First-principles data

Task: estimate the GGA-PBEsol result for ordered Ge₀.₁₂₅Si₀.₈₇₅ (Pm, no. 6) (with the lattice vectors of PbSi₇).
Answer: Voigt–Reuss–Hill shear modulus 56.37 GPa, isotropic Young's modulus in the Voigt–Reuss–Hill (VRH) scheme 130.8 GPa, Poisson's ratio (Hill) 0.161, speed of sound (longitudinal, polycrystalline) 7.389 km s⁻¹ and polycrystalline transverse sound velocity 4.699 km s⁻¹

Q: What does GGA-PBEsol give for zinc-blende Si₀.₅Ge₀.₅ (+1.5% (001) biaxial strain)?
A: The density is 3.866 g cm⁻³, the average nearest-neighbor distance ⟨d_NN⟩ is 2.413 angstrom, the shortest Si–neighbor distance in the first coordination shell is 2.413 angstrom, the largest Si–ligand distance in the first coordination shell is 2.413 angstrom and the ε_⊥ (normal to the (001) plane) is -1.145 %.

Q: What does PBE0@PBE give for Cd₂SSe₂Zn (Imm2, no. 44)?
A: The theoretical lowest direct bandgap is 2.222 eV.

Task: estimate the rev-vdW-DF2 result for C₂HfSi (P3m1, no. 156) (remark: doubtful: it includes the strain energy of another functional's geometry).
Answer: enthalpy of formation -0.10 eV atom⁻¹

Task: estimate the MACE-MPA-0 (machine-learned potential) result for ordered K₀.₂₅Na₀.₇₅In₀.₅Al₀.₅ (P4̄m2, no. 115) (-0.5% axial strain in the [110] direction).
Answer: strain energy per atom 0.044 meV per atom and axial stress under uniaxial loading (tensile positive) -0.112 GPa

Q: What does PBE0@PBE give for CdK₂O₆Se₂ (R3̄m, no. 166)?
A: The theoretical lowest direct bandgap is 6.424 eV.

Task: estimate the GLLB-SC result for GeO₆Si₂ (C222, no. 21) (+1% uniaxial deformation along [100], cell otherwise fixed) (remark: doubtful).
Answer: hole effective mass (harmonic mean over directions) 3.566 m_0

Task: estimate the SevenNet-l3i5 (machine-learned potential) result for NiAuSn8 (C222) (remark: without LO-TO splitting).
Answer: maximum zone-center phonon frequency (no LO-TO splitting) 130 cm⁻¹

Task: estimate the r²SCAN result for InNbO₃ (R32, no. 155) (with the lattice vectors of InVO₃).
Answer: density of electronic states g(E) within roughly 0.2 eV on either side of the Fermi level 0.316 states/eV per atom

Q: What does PBE+D4 give for CsNa3S2 (C2/m) (on the lattice of CsAg3S2)?
A: The theoretical lowest direct bandgap is 2.152 eV.

Task: estimate the rigid-ion Morse (force field) result for Mn2NiO3 (P-3m1) (-0.8% uniaxial strain along [0001]).
Answer: strain energy per atom 0.450 meV per atom and axial stress under uniaxial loading (tensile positive) -1.744 GPa

Q: What does HSE give for ordered In₀.₇₅Ga₀.₂₅Te₀.₅Se₀.₅ (P3m1, no. 156) (+1.5% (0001) biaxial strain) (remark: doubtful: the step to a band edge, which was taken from another method's bands, may not hold here)?
A: The theoretical band gap is 0.52 eV.